We ran LDA on the (11-20) surface of PtCoO2 (space group R-3m) (8.4 Å film) and found that its D(E) averaged from about 0.2 eV below to about 0.2 eV above EF is 0.708 states/eV per atom, its spin polarization ratio near the Fermi energy is -23.29 % and its highest spin moment of any atom is 1.697 μ_B.

We ran PBEsol on zirconium disilicide (001) (space group Cmcm, No. 63) (film thickness 11.0 Å) and found that its D(E) averaged from about 0.2 eV below to about 0.2 eV above EF is 0.286 states/eV per atom.

When PtPdSi₂ (100) (space group Pmn2₁, No. 31) (film thickness 7.2 Å) is calculated with revPBE, the D(E) averaged from about 0.2 eV below to about 0.2 eV above EF is 0.405 states/eV per atom.

When a sheet of SnZrSe₄ (space group P2/m, No. 10) (1L nanosheet) is calculated with rVV10, the D(E) averaged from about 0.2 eV below to about 0.2 eV above EF is 0.209 states/eV per atom.

When a (0001) film of cobalt (approximately 12 Å thick) is calculated with PW91, the D(E) averaged from about 0.2 eV below to about 0.2 eV above EF is 0.894 states/eV per atom, the spin polarization ratio near the Fermi energy is -64.77 % and the highest spin moment of any atom is 1.668 μ_B.

When Pt₂Nb (010) (space group Immm, No. 71) (film thickness 7.9 Å) is calculated with PBEsol, the D(E) averaged from about 0.2 eV below to about 0.2 eV above EF is 0.720 states/eV per atom.

We ran PW91 on fluorite-type cobalt disilicide (111) (film thickness 15.3 Å) and found that its D(E) averaged from about 0.2 eV below to about 0.2 eV above EF is 0.466 states/eV per atom.

When orthorhombic iron ditelluride (001) (film thickness 3.8 Å) is calculated with optB88-vdW, the D(E) averaged from about 0.2 eV below to about 0.2 eV above EF is 1.092 states/eV per atom, the spin polarization ratio near the Fermi energy is -36.07 % and the highest spin moment of any atom is 1.697 μ_B.

We ran PBE on Pd₅Ti₃ (110) (space group P4/mmm, No. 123) (film thickness 7.0 Å) and found that its D(E) averaged from about 0.2 eV below to about 0.2 eV above EF is 0.902 states/eV per atom.

We ran PBEsol on MoTiN (110) (space group Imma, No. 74) (film thickness 4.5 Å) and found that its D(E) averaged from about 0.2 eV below to about 0.2 eV above EF is 0.972 states/eV per atom.

We ran LDA on the (11-20) surface of SrLaGe4 (space group P6/mmm) (8.7 Å film) and found that its D(E) averaged from about 0.2 eV below to about 0.2 eV above EF is 0.508 states/eV per atom.

When Co₃Fe (110) (space group Pmmm, No. 47) (film thickness 6.0 Å) is calculated with PBE, the D(E) averaged from about 0.2 eV below to about 0.2 eV above EF is 0.946 states/eV per atom, the spin polarization ratio near the Fermi energy is -65.68 % and the highest spin moment of any atom is 2.612 μ_B.

When a sheet of CoSBr (space group Pmmn, No. 59) (2L) is calculated with PBE, the D(E) averaged from about 0.2 eV below to about 0.2 eV above EF is 0.327 states/eV per atom.

When palladium monosilicide (001) (space group P2₁3, No. 198) (film thickness 7.3 Å) is calculated with PBEsol, the D(E) averaged from about 0.2 eV below to about 0.2 eV above EF is 0.325 states/eV per atom.

We ran PBEsol on Au₄Ti (space group I4/m, No. 87) and found that its D(E) averaged from about 0.2 eV below to about 0.2 eV above EF is 0.701 states/eV per atom.

We ran PBE on Ti₄CS (100) (space group I4̄m2, No. 119) (film thickness 6.7 Å) and found that its D(E) averaged from about 0.2 eV below to about 0.2 eV above EF is 0.832 states/eV per atom.